Computed values

Compound; Case; Theory; Remark; Result
aqueous Ga-O scission with H2O2 as the etching species (no O-O cleavage, GaCl2(H2O)-OGa(OH)2(H2O) cluster for Ga2O3); 3 further explicit waters, etchant at 1 mol/L, a path on which the metal first binds the new group; ωB97M-V/SMD//B3LYP-D4; "this method missed its lab check; includes the metal's uptake of water; the metal may hold too few waters; forms with a further bridge, which can be much lower, were left out"; "electronic energy of the reactant complex relative to the isolated reactants -76.1 kJ mol⁻¹; ΔEel(separated reactants → TS1, Ga–O formation + H transfer) -55.1 kJ mol⁻¹; electronic energy ΔE of the intact-bond intermediate with a new non-aqua ligand on the metal, measured from the isolated reactants -76.7 kJ mol⁻¹; electronic energy of the second transition state (Ga–O bond breaking) with respect to the isolated reactants -57.0 kJ mol⁻¹; ΔE_elec of the product complex vs. separated reactants -69.6 kJ mol⁻¹"
In-N bond breaking by HF(aq) in InN modeled as an In(OH)2(H2O)-NHIn(OH)2(H2O) cluster; 3 further explicit waters, etchant at 1 mol/L, a path on which the metal first binds the new group; ωB97M-V/SMD//B3LYP-D4; "this method missed its lab check; includes the metal's uptake of water; the metal may hold too few waters; forms with a further bridge, which can be much lower, were left out"; "electronic energy of the reactant complex relative to the isolated reactants -135.4 kJ mol⁻¹; electronic energy of TS2 (In-N bond cleavage and H transfer) relative to the separated reactants -77.0 kJ mol⁻¹"
the aqueous cleavage of the In-O bond of In(OH)2(H2O)-OSi(OH)3 (a cluster model of a silicate of In) by F⁻; 3 further explicit waters, etchant at 1 mol/L, a path on which the metal first binds the new group; ωB97M-V/SMD//B3LYP-D4; "this method missed its lab check; includes the metal's uptake of water; the metal may hold too few waters; forms with a further bridge, which can be much lower, were left out"; "electronic energy of the reactant complex relative to the isolated reactants -112.4 kJ mol⁻¹; electronic energy change from the separated reactants to the first transition state (forming the In-F bond) -98.1 kJ mol⁻¹"
the aqueous cleavage of the In-O bond of [In(OH)3-OSi(OH)3]⁻ (a cluster model of a silicate of In) by HF2⁻; 3 further explicit waters, etchant at 1 mol/L, a path on which the metal first binds the new group; ωB97M-V/SMD//B3LYP-D4; "this method missed its lab check; continuum solvation is poor at so high a charge; includes the metal's uptake of water; the metal may hold too few waters; forms with a further bridge, which can be much lower, were left out"; "electronic energy of the reactant complex relative to the isolated reactants -111.5 kJ mol⁻¹; electronic energy of the first intermediate (bond intact, new non-water ligand on the metal) relative to the separated reactants -115.0 kJ mol⁻¹; apparent electronic barrier of the third transition state from the separated reactants, In-O breaks and 2 H transfers -71.1 kJ mol⁻¹"
the aqueous cleavage of the Sn-O bond of Sn(OH)3-OSn(OH)3 (a cluster model of SnO2) by HF2⁻; 2 further explicit waters, etchant at 1 mol/L, a path on which the metal first binds the new group; ωB97M-V/SMD//B3LYP-D4; "this method missed its lab check; includes the metal's uptake of water; the metal may hold too few waters; forms with a further bridge, which can be much lower, were left out"; "electronic energy of the reactant complex relative to the isolated reactants -110.9 kJ mol⁻¹; ΔEel(separated reactants → TS1, Sn–F formation + H transfer) -101.2 kJ mol⁻¹; electronic energy of the first intermediate (bond intact, new non-water ligand on the metal) relative to the separated reactants -171.5 kJ mol⁻¹; ΔE‡_elec (separated reactants → TS2, Sn–F bond formation) -155.7 kJ mol⁻¹; electronic energy of IM2 (uncleaved, with a new non-water group attached to the metal) relative to the sum of the isolated reactant energies -224.5 kJ mol⁻¹; electronic energy of the tin–oxygen bond cleavage transition state (TS3) referenced to the infinitely separated reactants -173.2 kJ mol⁻¹"
acid-hydrolytic rupture of the Si–N linkage of Si(OH)3-NHSi(NH2)3 (a molecular model of silicon nitride) by H3O⁺ in aqueous media; 3 further explicit waters, etchant at 1 mol/L, associative path; ωB97M-V/SMD//B3LYP-D4; this method missed its lab check; "electronic energy of the reactant complex relative to the isolated reactants -100.0 kJ mol⁻¹; electronic energy change from the separated reactants to the first transition state (forming the Si-O bond) -48.5 kJ mol⁻¹; ΔE_elec of the first intermediate (adduct) vs. separated reactants -62.5 kJ mol⁻¹; second-step (H transfer) transition-state electronic energy relative to the reactants at infinite separation -54.8 kJ mol⁻¹; relative electronic energy of the second intermediate (adduct, separated reactants set to zero) -89.3 kJ mol⁻¹; electronic energy of the silicon–nitrogen bond cleavage transition state (TS3) referenced to the infinitely separated reactants -83.2 kJ mol⁻¹"
O-O-bond-conserving cleavage of the Si-N bond of Si(NH2)(OH)2-NH2 by anionic HO2⁻ in water (cluster model of silicon nitride); 3 further explicit waters, etchant at 1 mol/L, associative path; ωB97M-V/SMD//B3LYP-D4; this method missed its lab check; "electronic energy of the reactant complex relative to the isolated reactants -58.8 kJ mol⁻¹; electronic energy change from the separated reactants to the first transition state (forming the Si-O bond) -24.5 kJ mol⁻¹; ΔE_elec of the first intermediate (adduct) vs. separated reactants -60.2 kJ mol⁻¹; ΔE(TS2, 2 H transfers) relative to separated reactants -32.5 kJ mol⁻¹; relative electronic energy of the second intermediate (adduct, separated reactants set to zero) -72.2 kJ mol⁻¹; electronic energy of the silicon–nitrogen bond cleavage transition state (TS3) referenced to the infinitely separated reactants -57.1 kJ mol⁻¹"
Sc–N bond scission in ScF2(H2O)-NHSc(OH)2(H2O), a molecular model of ScN, via acidic hydrolysis with H3O⁺ in water; 3 further explicit waters, etchant at 1 mol/L, hydrolysis; ωB97M-V/SMD//B3LYP-D4; "this method missed its lab check; includes the metal's uptake of water; the metal may hold too few waters; forms with a further bridge, which can be much lower, were left out"; "electronic energy of the reactant complex relative to the isolated reactants -207.7 kJ mol⁻¹; electronic energy of the transition state relative to the separated reactants (Sc-N breaks and H transfer) -147.9 kJ/mol; ΔE_elec of the product complex vs. separated reactants -250.4 kJ mol⁻¹"
Ga–O bond scission in Ga(OH)2(H2O)-OGa(OH)2(H2O), a molecular model of Ga2O3, via acidic hydrolysis with H3O⁺ in water; 3 further explicit waters, etchant at 1 mol/L, hydrolysis; ωB97M-V/SMD//B3LYP-D4; "this method missed its lab check; includes the metal's uptake of water; the metal may hold too few waters; forms with a further bridge, which can be much lower, were left out"; "electronic energy of the reactant complex relative to the isolated reactants -118.8 kJ mol⁻¹; electronic energy of the Ga–O bond-breaking TS with respect to the isolated reactants -76.2 kJ mol⁻¹; ΔE_elec of the product complex vs. separated reactants -97.8 kJ mol⁻¹"
the aqueous cleavage of the Ge-N bond of GeF3-NHGe(OH)3 (a cluster model of the oxidised surface of a nitride of Ge) by HF2⁻; 3 further explicit waters, etchant at 1 mol/L, associative path; ωB97M-V/SMD//B3LYP-D4; this method missed its lab check; "electronic energy of the reactant complex relative to the isolated reactants -63.1 kJ mol⁻¹; electronic energy change from the separated reactants to the first transition state (forming the Ge-O bond) -60.8 kJ mol⁻¹; ΔE_elec of the first intermediate (adduct) vs. separated reactants -104.3 kJ mol⁻¹; ΔE(TS2, 3 H transfers) relative to separated reactants -99.4 kJ mol⁻¹; relative electronic energy of the second intermediate (adduct, separated reactants set to zero) -107.7 kJ mol⁻¹; TS3 electronic energy relative to the sum of the isolated reactant energies (2-fold H transfer) -95.4 kJ mol⁻¹"
Si-Ge bond breaking by HF(aq) in SiGe modeled as a SiH2(GeH3)-GeH3 cluster; 6 further explicit waters, etchant at 1 mol/L, associative path; ωB97M-V/SMD//B3LYP-D4; this method missed its lab check; "electronic energy of the reactant complex relative to the isolated reactants -28.7 kJ mol⁻¹; electronic energy change from the separated reactants to the first transition state (forming the Si-F bond) 7.7 kJ mol⁻¹; ΔE_elec of the first intermediate (adduct) vs. separated reactants 3.3 kJ mol⁻¹; electronic energy ΔE of intermediate 2 (after bond scission, with a new group bound to the centre) referenced to the free reactants 28.7 kJ mol⁻¹; electronic energy of TS3 (H transfer) relative to the separated reactants 36.0 kJ mol⁻¹; ΔE_elec of the product complex vs. separated reactants -85.3 kJ mol⁻¹"
Ge–O bond cleavage in Ge(OH)3-OSiH3 (a cluster model of SiGe oxide) by HF in aqueous solution; 1 further explicit water, etchant at 1 mol/L, associative path; ωB97M-V/SMD//B3LYP-D4; this method missed its lab check; "electronic energy of the reactant complex relative to the isolated reactants -29.0 kJ mol⁻¹; electronic energy of TS1 (Ge–F bond formation and 2 H transfers) relative to the separated reactants -6.0 kJ mol⁻¹; ΔE(TS2, 2 H transfers) relative to separated reactants -15.9 kJ mol⁻¹; relative electronic energy of the second intermediate (adduct, separated reactants set to zero) -36.4 kJ mol⁻¹; electronic energy of the germanium–oxygen bond cleavage transition state (TS3) referenced to the infinitely separated reactants -28.8 kJ mol⁻¹; ΔE_elec of the product complex vs. separated reactants -32.9 kJ mol⁻¹"